Computed values

When Cu2BeSiTe4 in I-42m is calculated with r²SCAN+rVV10, the largest principal value of the r2SCAN BTE lattice thermal conductivity tensor at 300 K is 15.86 W/m-K.
When the Mg-V-Rh compound Mg5VRh6 in Cmmm is calculated with r²SCAN, the calculated E_gap is 0.00 eV.